In3Al3As5Sb (P3m1) by r2SCAN meta-GGA -> ΔEf -0.4 eV atom⁻¹
Na2PdCl6 (R-3) by rev-vdW-DF2 -> ΔEf -1.2 eV atom⁻¹